Calculated properties

tetragonal BaCr2P2 (No. 139) | r2SCAN | density: 4.90 g/cm³ | energy relative to competing phases: -96 meV atom⁻¹ | E_coh per atom: 4.00 eV per atom | density of states at the Fermi level: 0.52 per eV per atom
tetragonal B2AsP (No. 122) | r2SCAN | density: 4.19 g/cm³ | energy relative to competing phases: 19 meV atom⁻¹ | E_coh per atom: 4.93 eV per atom
MgBe3Al4B4 (P-43m), no spin | r2SCAN | density: 2.53 g/cm³ | E_coh per atom: 4.32 eV per atom
rhombohedral WTeSe (No. 160) | r2SCAN+rVV10 | density: 9.34 g/cm³ | E_coh per atom: 4.85 eV per atom
trigonal B2OS2 (No. 164) | r2SCAN+D4 | density: 2.61 g/cm³ | energy relative to competing phases: 31 meV atom⁻¹
rhombohedral CrRh3O6 (No. 146) | r2SCAN | density: 7.32 g/cm³ | energy relative to competing phases: 18 meV atom⁻¹ | E_coh per atom: 4.95 eV per atom
NbV2 (Fd-3m) | r2SCAN | density: 7.14 g/cm³ | energy relative to competing phases: 14 meV atom⁻¹ | E_coh per atom: 5.28 eV per atom | density of states at the Fermi level: 1.73 per eV per atom
trigonal HfTa2 (No. 164) | r2SCAN+D4 | density: 15.56 g/cm³ | energy relative to competing phases: 98 meV atom⁻¹ | density of states at the Fermi level: 1.34 per eV per atom
Al10Si21As9 (P-4m2) | r2SCAN | density: 2.96 g/cm³ | E_coh per atom: 4.25 eV per atom | density of states at the Fermi level: 0.034 per eV per atom
rhombohedral Li2Y6N7 (No. 148) | r2SCAN | density: 5.21 g/cm³ | energy relative to competing phases: 116 meV atom⁻¹ | E_coh per atom: 5.63 eV per atom | density of states at the Fermi level: 0.49 per eV per atom
trigonal YTiTaO6 (yttrium titanium tantalate) (No. 149) | r2SCAN | density: 6.14 g/cm³ | E_coh per atom: 7.21 eV per atom
monoclinic AgCu2Sc3Se6 (No. 12) | r2SCAN | density: 5.46 g/cm³ | energy relative to competing phases: 18 meV atom⁻¹ | E_coh per atom: 4.43 eV per atom
orthorhombic CaSc2BC3 (No. 63) | r2SCAN | density: 3.14 g/cm³ | energy relative to competing phases: 309 meV atom⁻¹ | E_coh per atom: 5.86 eV per atom
triclinic CuGaAlF7 (No. 2) | r2SCAN+D4 | density: 4.07 g/cm³ | energy relative to competing phases: 83 meV atom⁻¹
CsSn2Cl6 (Fm-3m) | r2SCAN+rVV10 | density: 3.20 g/cm³ | energy relative to competing phases: 114 meV atom⁻¹ | E_coh per atom: 3.17 eV per atom | density of states at the Fermi level: 0.15 per eV per atom
cubic Cu3Ag6Zn2Si2 (No. 217) | r2SCAN | density: 8.73 g/cm³ | energy relative to competing phases: 164 meV atom⁻¹ | E_coh per atom: 3.05 eV per atom | density of states at the Fermi level: 0.31 per eV per atom